Calculated properties

atomic O on the TiN(100) surface, 5.6 O/nm² adlayer (4 per cell), weakest-bound atom in its most stable position, in the presence of the other adatoms by rev-vdW-DF2 (remark: metastable, as a structure with a displaced host atom lies lower) → height h of O above the top atoms of the bare surface 2.15 angstrom, d_min(O–Ti) 1.63 angstrom, d(O–O) to the nearest other atom of the adlayer 4.21 angstrom, Bader charge on O -0.79 e
Ru(10-10) with subsurface interstitial O, weakest-bound O at 10.1 atoms/nm² (7/cell), most stable site at 2.15–4.3 Å depth, others still adsorbed by rev-vdW-DF2 (remark: metastable, as a structure with another adatom moved lies lower) → height h of O above the top atoms of the bare surface -2.97 angstrom, d_min(O–Ru) 1.90 angstrom, d(O–O) to the nearest other atom of the adlayer 4.45 angstrom, Bader charge on O -0.92 e
oxygen interstitial in the subsurface region of TaSi2(10-12) (Si-terminated), weakest-bound O at 9.8 atoms/nm² (10/cell), most stable site at 2.15–4.3 Å depth, others still adsorbed by rev-vdW-DF2 → height h of O above the top atoms of the bare surface -3.63 angstrom, d_min(O–Si) 1.69 angstrom, d_min(O–Ta) 2.28 angstrom, d(O–O) to the nearest other atom of the adlayer 4.34 angstrom, Bader charge on O -1.66 e
subsurface interstitial O under the Pt(111) surface, the most weakly bound atom of an adsorbed layer of 14.8 O atoms/nm² (7 per cell), with the others left on the surface, most stable site 2.15 to 4.3 Å deep by rev-vdW-DF2 (remark: metastable, as a structure with a displaced host atom lies lower) → height h of O above the top atoms of the bare surface -3.78 angstrom, d_min(O–Pt) 2.01 angstrom, d(O–O) to the nearest other atom of the adlayer 5.42 angstrom, Bader charge on O -0.74 e
W(100) with subsurface interstitial O, energetically most favourable site up to 2.15 Å into the slab, at 1.2 O atoms per square nanometre by rev-vdW-DF2 → height h of O above the top atoms of the bare surface -2.75 angstrom, d_min(O–W) 2.01 angstrom, Bader charge on O -1.26 e
saddle point for O migration into the Si-terminated (10-12) surface of NbSi2, 9.8 at./nm² of adsorbed O (10 per simulation cell), path linking the weakest-bound atom's most stable surface and subsurface (to 2.15 Å depth) sites, others as surface spectators by rev-vdW-DF2 (remark: the layer reconstructs the surface, and other reconstructions may be lower; the saddle leads to a state with another adatom moved) → height h of O above the top atoms of the bare surface -0.81 angstrom, d_min(O–Si) 1.60 angstrom, d_min(O–Nb) 2.22 angstrom, d(O–O) to the nearest other atom of the adlayer 2.73 angstrom, Bader charge on O -1.50 e
oxygen interstitial in the subsurface region of ZrSi2(021) (Si-terminated), axes c < a < b, the most weakly bound atom of an adsorbed layer of 9.8 O atoms/nm² (6 per cell), with the others left on the surface, most stable site up to 2.58 Å deep by rev-vdW-DF2 (remark: metastable, as a structure with a displaced host atom lies lower) → height h of O above the top atoms of the bare surface -0.74 angstrom, d_min(O–Si) 1.77 angstrom, d_min(O–Zr) 2.15 angstrom, d(O–O) to the nearest other atom of the adlayer 2.60 angstrom, Bader charge on O -1.55 e